Computed values

Sc5FeCu4 in No. 123 was studied in r²SCAN, where its width of hyperbolic range equals 0.00 eV and its mean interband ε2 from 800 to 2500 nm equals 24.